Q: What does HSE06@PBE give for SnHfZn2O6 [No. 14]?
A: The theoretical direct gap Eg,dir is 4.196 eV.